Simulation summary

With r2SCAN+rVV10, we obtain for orthorhombic ZnTi2GeS6 [Pnma, no. 62] a ΔHf of -1.14 eV per atom. With r2SCAN+U, we obtain for rhombohedral FeMoO3 [R3c, no. 161] (remark: the magnetic order is undecided) a max. atomic moment of 3.86 μB, a Js of 0.00 T and an energetic preference for ferromagnetism over the lowest-lying alternative ordering of -202.9 meV per magnetic atom. Calculations on trigonal BiNbSb2Te6 [P-3m1, no. 164] with r2SCAN+rVV10 yield a V/N of 31.3 Å³/atom. Calculations on orthorhombic Sc2ZrO [Cmmm, no. 65] with r²SCAN yield a magnetic moment per atom of 0.00 μ_B/atom.